Simulation summary

monoclinic SnGeS2 [Cm], under biaxial strain of -0.75% in the (001) plane by LDA → a 6.713 Å, b 3.843 Å, cell parameter along the c axis 6.792 Å, density 5.118 g/cm³, average nearest-neighbor distance 2.650 Å, largest S–ligand distance in the first coordination shell 2.867 Å
orthorhombic VAsBr [Cmmm] by PBE → density of states within about 0.4 eV of the Fermi energy 0.601 states/eV per atom, largest single-site spin moment (m_max) 1.683 Bohr magnetons